Simulation summary

HISS predicts that an amorphous Y2O3/SiO2 bilayer with both layers amorphous (interface 1) (remark: one small model of the interface; the same calculation in HSE06 missed its lab check) has a hole barrier from the VBM of amorphous Y2O3 to the VBM of amorphous SiO2 (valence band offset) of 1.65 eV and a conduction-band discontinuity ΔE_c, amorphous SiO2 minus amorphous Y2O3 of 1.01 eV.

HISS predicts that SiO2 on Si(110) (interface 1) (remark: one small model of the interface; the same calculation in HSE06 missed its lab check) has a valence band edge of Si relative to that of amorphous SiO2 of 4.01 eV and a CBO, CBM of a-SiO2 minus CBM of Si of 3.12 eV.

r²SCAN+rVV10 gives monolayer GaS on a polar monolayer of CuInP2S6 (√3×√3 on 1×1 cells, rotated by 30°, the polar layer strained to fit, the polar layer's dipole away from GaS, which lies on its side without the Cu) (remark: not checked against measurements) a valence band maximum of GaS relative to that of the polar layer of 0.180 eV, a vacuum-aligned VBM of GaS (vacuum taken below the polar layer) of -5.925 eV, a ΔE_C (GaS − polar layer) of 0.986 eV and a conduction band edge E_c of GaS with respect to the vacuum level beneath the polar layer of -3.214 eV.

HISS predicts that a stack of SiO2 on relaxed Si0.75Ge0.25(001) (interface 1) (remark: one small model of the interface; the alloy is an ordered stand-in; the same calculation in HSE06 missed its lab check) has a height of the Si0.75Ge0.25 valence band maximum above that of amorphous SiO2 of 4.70 eV and a conduction-band discontinuity ΔE_c, amorphous SiO2 minus Si0.75Ge0.25 of 2.57 eV.